Computed values

DFT-PBEsol predicts that Fe₅Co₃Pt₈ [Pm] has a density of states within about 0.4 eV of the Fermi energy of 0.881 states/eV per atom, a spin polarization near the Fermi level of -43.46 % and a largest on-site spin moment of 3.016 μB. BEEF-vdW gives Ta₄Ir₅Zn [P4/mmm] a density of states within about 0.4 eV of the Fermi energy of 0.723 states/eV per atom. DFT (LDA) predicts that enargite-type Cu₃SbS₄ has a density of states within about 0.4 eV of the Fermi energy of 0.276 states/eV per atom. DFT (LDA) gives a neutral Sn vacancy defect in Sc₂Zn₂Sn [P4/mbm] (30 atoms/cell) a density of states within about 0.4 eV of the Fermi energy of 0.640 states/eV per atom. DFT-PBEsol predicts that YNi₄InAl₂ [C2/m] has a density of states within about 0.4 eV of the Fermi energy of 0.620 states/eV per atom. DFT-HSE06 predicts that a P dopant on a N site in Ti₃AuN [Cmcm] (site fraction 1/6) has a density of states within about 0.4 eV of the Fermi energy of 0.490 states/eV per atom. DFT-PBEsol predicts that Rh₂ZnIn₅ [P4₂/m] has a density of states within about 0.4 eV of the Fermi energy of 0.328 states/eV per atom, a G_Hill of 45.32 GPa, a Young's modulus (Voigt–Reuss–Hill average) of 117.3 GPa, an elastic stiffness c11 of 158.8 GPa, an elastic stiffness c12 of 62.59 GPa and an elastic stiffness c13 of 74.76 GPa. DFT-r2SCAN predicts that a Mg dopant on an In site in Au₃InBi₂ [C2/m] (site fraction 1/6) (remark: doubtful) has a density of states within about 0.4 eV of the Fermi energy of 0.319 states/eV per atom. HSE03 predicts that Ca2AgGa3Al4 [C222] has a density of states within about 0.4 eV of the Fermi energy of 0.241 states/eV per atom. r2SCAN+SOC predicts that rhombohedral LaCuO₃ has a density of states within about 0.4 eV of the Fermi energy of 0.248 states/eV per atom. optB88-vdW predicts that C15 TiCo2 [Fd-3m] has a density of states within about 0.4 eV of the Fermi energy of 1.396 states/eV per atom. HISS predicts that Ti3ZnAl [C2/c] has a density of states within about 0.4 eV of the Fermi energy of 0.610 states/eV per atom.